Computed values

Crystal; System; Functional; Remark; EB(As 3d5/2) (adsorbate-free surface E_vac = 0, calibrated to one experimental line) [eV]
GaAs(110) (clean surface); "surface As atom (bonded to 3 Ga and As; 0.2 Å below the adsorbate-free surface's top heavy atom) beside reacted N2O (split into N2 (with no bond to the surface) and O (on Ga)), adsorption density 0.74 nm⁻²"; r2SCAN ΔSCF on r2SCAN+rVV10 geometries; "its lab check passed, but had no case like this; its calibration, in a metal, may not carry over; other products may be lower"; 46.20
bare In0.5Ga0.5As(110); As atom (bonded to 3 H, and to Ga of the surface) of intact adsorbed AsH3, coverage 0.69 per nm²; r2SCAN ΔSCF on r2SCAN+rVV10 geometries; "its lab check passed, but had no case like this; the alloy is an ordered stand-in; its calibration, in a metal, may not carry over"; 48.00